DFT results

According to PBE, cubic PbTiO3 (space group Pm-3m) (started as Pm-3m) has a relative energy vs. the P4mm polymorph of 41.07 meV per atom.

At the PBE+rVV10L level, SrTiO3 (strontium titanium oxide) (space group Amm2) shows a relative energy vs. the P4mm polymorph of -0.17 meV per atom.

According to MACE-MPA-0+D3(BJ) (machine-learned potential), rhombohedral barium titanium oxide has a relative energy vs. the P4mm polymorph of -2.35 meV per atom.

According to PBE, Ba2ZrTiO6 (space group Fm-3m) (remark: doubtful: it includes the strain energy of another functional's geometry) has a relative energy vs. the P4mm polymorph of 3.77 meV per atom.

According to r²SCAN, ZnBi2TiO6 (space group P4/mmm) (remark: doubtful: it includes the strain energy of another functional's geometry) has a relative energy vs. the P4mm polymorph of 212.3 meV per atom.

According to optB88-vdW, NiFe (space group Pm-3m) (remark: doubtful: it includes the strain energy of another functional's geometry) has a relative energy vs. the P4mm polymorph of 124.2 meV per atom.

According to LDA, WTeO6 (space group P2_1/c) (remark: doubtful: it includes the strain energy of another functional's geometry) has a relative energy vs. the P4mm polymorph of -50.30 meV per atom.

At the PBEsol level, AgBiO2 (space group C2/m) shows a relative energy vs. the P4mm polymorph of -167.6 meV per atom.

At the r²SCAN level, K2TaNbO6 (space group Fm-3m) shows a relative energy vs. the P4mm polymorph of 2.59 meV per atom.

At the PBEsol level, cubic PbZrO3 (space group Pm-3m) (started as Pm-3m) (remark: doubtful: it includes the strain energy of another functional's geometry) shows a relative energy vs. the P4mm polymorph of 25.10 meV per atom.